First-principles data

DFT-r2SCAN gives a vacancy on the Al sublattice in Al-Mo compound Al8Mo3 in C2/m (β = 101°) (remark: this method missed its lab check on diffusion in compounds) a migration energy along a of 1.15 eV, a sum of defect formation energy and migration barrier along a, stoichiometric crystal at 300 °C of 3.28 eV, a migration energy E_m (∥ b) of 0.77 eV, a total diffusion barrier along the b axis including defect formation, at stoichiometry and 300 °C of 2.90 eV and a migration energy along b, referenced to the lowest-energy metastable state on the migration path of 0.66 eV. DFT-PBEsol gives complex of one Ru atom on an Al site and one Al vacancy in Ru-Al compound Ru2Al3 in I4/mmm (remark: the same calculation in r2SCAN missed its lab check on diffusion in compounds; its lowest form is Ru vacancy plus 2 × Ru on Al's site; uses lower magnetic states in which it wasn't relaxed) a migration barrier perpendicular to the c axis of 1.18 eV, a Q⊥c (formation plus migration), stoichiometric crystal at 300 °C of 4.50 eV, a basal-plane migration barrier relative to the lowest metastable state on the path of 0.83 eV and an energy of the saddle point for in-plane (basal) diffusion above the unreconstructed defect configuration of 0.77 eV.